According to r²SCAN+U+rVV10, Tl3CuMn2Cl8 [P-3m1] has a net magnetic moment μ of 0.00 μB/atom.

According to DFT (r2SCAN), Sc12HfAl3 [P4/mmm] has a cell volume per atom of 22.4 Å³ per atom.